## O-transfer step from adsorbed MoO2I2 to the Mo(111) surface, MoO2I2* → MoOI2* + O*
r2SCAN+rVV10//rev-vdW-DF2 results
remark: this method puts whole depositions too far uphill; a bond is so stretched that an adsorbate may be little more than its pieces
reaction energy (each species adsorbed separately): 0.14 eV

## dried amorphous SiO2, with strained, exposed Si and 1.4 free OH per nm², reaction GeH4 → GeH3* + H* (opening one of the surface's Si-O bonds), 1.45 nm² cell
optB88-vdW//r2SCAN+rVV10 results
remark: not checked against measurements; one patch of a glass that a learned potential made; the slab has a lower form
reaction energy (from the separated reactants to the adsorbed products): -1.14 eV

## the reaction CCHCHCC(C)O* → CCHCHC* + CCO* on Ir(111)
RPBE//rev-vdW-DF2 results
remark: not checked against measurements
reaction energy (each species adsorbed separately): -0.43 eV

## elementary step CCHCHC* → 2CHC* on the Ru(10-11) surface
r2SCAN+rVV10//rev-vdW-DF2 results
remark: not checked against measurements
reaction energy (each species adsorbed separately): 0.11 eV

## the reaction Si3H8* → SiH3SiH2SiH2* + H* on Si-terminated C54-TiSi2(111)
r2SCAN+rVV10//rev-vdW-DF2 results
remark: not checked against measurements
reaction energy (each species adsorbed separately): -0.47 eV

## OH-terminated amorphous HfO2 (6.7 OH nm⁻²), reaction O-H* + HfI4 → O-HfI3* + HI at a full inhibitor layer of aniline (bound by aniline + OH* → C6H6N* + H2O; 4.2 per nm²), A = 1.19 nm² per cell
r2SCAN+rVV10 results
remark: not checked against measurements; one patch of a glass that a learned potential made; other bonds change too
reaction energy (from the separated reactants to the adsorbed products): 0.96 eV
reaction energy (from the separated reactants to the separated products): 0.05 eV

## AlH2(CH3O)* dissociation to AlH2* + CH3O* on Al3Ta(110)-Al
RPBE//rev-vdW-DF2 results
remark: this method puts whole depositions too far uphill
reaction energy (each species adsorbed separately): 0.66 eV

## Rh(111) surface reaction C2(ad) → 2 C(ad)
RPBE//rev-vdW-DF2 results
remark: not checked against measurements
reaction energy (each species adsorbed separately): -0.64 eV

## W(110) (clean surface), reaction Mo(cht)(CO)3 → Mo(cht)(CO)2* + CO* (Mo(cht)(CO)3 = tricarbonyl(cycloheptatriene)molybdenum) at a full inhibitor layer of trimethoxy(propyl)silane (bound by Si(nPr)(OMe)3 → SiC5H13O2* + CH2O* + ½ H2; 2.0 per nm²), A = 1.48 nm² per cell
optB88-vdW//r2SCAN+rVV10 results
remark: not checked against measurements; the inhibitors move aside, over an unknown barrier
reaction energy (from the separated reactants to the adsorbed products): -0.84 eV

## the reaction CHCCH* → CHC* + CH* on N/Ti-terminated TiN(100)
r2SCAN+rVV10//rev-vdW-DF2 results
remark: not checked against measurements
reaction energy (each species adsorbed separately): 1.33 eV

## the reaction Cu(Cp)* → Cu* + (Cp)* on Al-terminated θ-CuAl2(001)
RPBE//rev-vdW-DF2 results
remark: this method puts whole depositions too far uphill; the surface itself rearranges
reaction energy (each species adsorbed separately): 0.34 eV

## the reaction Co(CH3CH(CH3)NCHCNCH(CH3)CH3)* → Co* + CH3CH(CH3)NCHCNCH(CH3)CH3* on Si-terminated CoSi2(111)
optB88-vdW//rev-vdW-DF2 results
remark: this method puts whole depositions too far uphill
reaction energy (each species adsorbed separately): 0.17 eV

## Cu(111) (clean surface), reaction Hf(NMe2)4 → Hf(NMe2)3* + NMe2* (Hf(NMe2)4 = tetrakis(dimethylamido)hafnium) at a full inhibitor layer of ethanol (bound by EtOH → C2H5O* + ½ H2; 4.7 per nm²), A = 1.48 nm² per cell
optB88-vdW//r2SCAN+rVV10 results
remark: not checked against measurements; a product has no bond to the surface, and might desorb; includes a rearrangement of the surface; the inhibitors move aside, over an unknown barrier
reaction energy (from the separated reactants to the adsorbed products): -1.06 eV

## reaction acac* → CH3C(O)CHC(CH2)O* + H* on Si-terminated PtSi(011) (axes b < a < c), acac: acetylacetonate
RPBE//rev-vdW-DF2 results
remark: not checked against measurements
reaction energy (each species adsorbed separately): -0.26 eV

## bond-breaking step that turns adsorbed SiClI3 into adsorbed SiClI2 plus iodine adatom on Co/Si-terminated CoSi(100)
r2SCAN+rVV10//rev-vdW-DF2 results
remark: not checked against measurements; an adsorbate has partly split; the slab's lower magnetic state isn't used
reaction energy (each species adsorbed separately): -0.61 eV

## reaction TiCpCl2* + Al(CH3)2Cl2* → Ti(CH3)CpCl2* + Al(CH3)Cl2* on Al-terminated Al3Ti(110)
RPBE//rev-vdW-DF2 results
remark: this method puts whole depositions too far uphill
reaction energy (each species adsorbed separately): 0.88 eV

## surface reaction CH3NCH_ads → CH2NCH_ads + H_ads on NiSi(010) terminated by both Ni and Si atoms (axis convention b < a < c)
r2SCAN+rVV10//rev-vdW-DF2 results
remark: not checked against measurements
reaction energy (each species adsorbed separately): -0.08 eV

## reaction Mo(N(CH3)2)* + H* → Mo* + HN(CH3)2* on Si-terminated Mo5Si3(110)
rev-vdW-DF2 results
remark: this method puts whole depositions too far uphill
reaction energy (each species adsorbed separately): 1.14 eV